DFT results

amorphous InGaZnO4 quenched at 270 K/ps, O atom (bonded to 1 In and 2 Ga at 1.86 to 2.22 Å), defect-free, quenched sample 7
functional: r2SCAN
remark: such values missed their lab check; a learned potential made the glass
¹⁷O quadrupolar coupling constant C_Q: 5.57 MHz
quadrupolar asymmetry parameter η_Q: 0.21